Computed values

Task: estimate the rev-vdW-DF2 result for the reaction Hf(N(CH3)2)4(g) + SiH3N(CH3)2(g) → HfSi(s) + HN(CH3)2(g) + 4 CH3NCH2(g) + 3 H2(g) (remark: this method missed its lab check, putting depositions too far uphill).
Answer: ZPE-uncorrected reaction energy (electronic energies only) 5.14 eV, reaction free energy at 200 °C with each gas at 1 bar 0.68 eV, reaction free energy at 300 °C with each gas at 1 bar -0.12 eV and reaction free energy at 400 °C with each gas at 1 bar -0.92 eV